Simulation summary

HSE06 run on orthorhombic LaCN2F (Cmcm) finished: computed largest energy gap near the Fermi level = 3.973 eV, computed E_gap (HOMO-LUMO) = 3.973 eV